Computed values

Compound, Space group, Case, Method, Remark, Electron affinity (EA) [eV]
La2SeF2Cl2, R-3m, "sheet, 1 layer", HISS, -, 3.5
MgCd3S3Se, "Cm, #8", "(0 1 0) facet, 6.2 Å thick film", DFT (r2SCAN), -, 3.7
TiMnO4, P2/c, "(001) surface, 4.9 Å film", HISS, not the ground state, 5.8
CaHgO2, "P6_3/mmc, #194", "(11-20) facet, 5.3 Å thick film", DFT (r2SCAN), -, 2.1
In2Ga6Se7S, "Cm, #8", "2D slab, 1 ML", HISS, -, 3.5
CaF2, Fm-3m, "(311) surface, 9.8 Å film", DFT (r2SCAN), -, 1.1
CuGeNO, "Pmc2_1, #26", "(0 1 0) facet, 13.5 Å thick film", r2SCAN+D3(BJ), -, 4.7
Ba3Cu2O5, Immm, "(010) surface, 4.0 Å film", hybrid DFT (HSE06), -, 2.9
LuVO3 perovskite, -, "(1 0 0) facet, 5.5 Å thick film", DFT (r2SCAN), -, 3.1
Zr2TiO6, "P4_2/mnm, #136", "(1 0 0) facet, 7.1 Å thick film", r2SCAN-L, -, 4.6
lanthanum diselenide, "P2_1/c, #14", "(0 0 1) facet, 12.6 Å thick film", DFT (PBEsol), -, 3.7
Mg2ZnO3, Ama2, "(010) surface, 4.0 Å film", hybrid DFT (HSE06), -, 2.9
ZrSe2I2, -, "tellurium substituting for selenium (site 1 of 2) in a sheet, substituted fraction x = 1/12", HSEsol, doubtful, 4.3
orthorhombic perovskite sodium iron trifluoride, -, "(0 0 1) facet, 8.1 Å thick film", hybrid DFT (HSE06), -, 2.1
At2Br, -, 2D slab, DFT (r2SCAN), -, 4.8
LiSn3BiTe5, -, "(11-20) film, about 9 Å thick (on the ordered crystal's own axes)", DFT (PBEsol), -, 4.0
MgCdS2, "Pna2_1, #33", "(0 1 0) facet, 4.1 Å thick film", EV93, -, 3.0
Sr2ZnPAs, "Cmc2_1, #36", "(1 1 0) facet, 8.2 Å thick film", DFT (PBEsol), -, 2.0
Cd2Hg2SSe3, "P3m1, #156", "(11-20) facet, 10.7 Å thick film", HISS, -, 4.4
AgNCO, "P2_1/m, #11", "2D slab, 3 monolayers", vdW-DF-C09, -, 4.2
SrNiH6, "R-3m, #166", "(11-20) facet, 9.3 Å thick film", DFT (PBEsol), -, 3.6
KAg2SbSe4, "I-42m, #121", "(1 0 0) facet, 14.0 Å thick film", DFT (PBEsol), -, 4.2
SnHgSe2, R3m, "sheet, 1 layer", r2SCAN+D3(BJ), doubtful, 4.3
Zr3TiS8, -, 2D slab, MS0, -, 5.4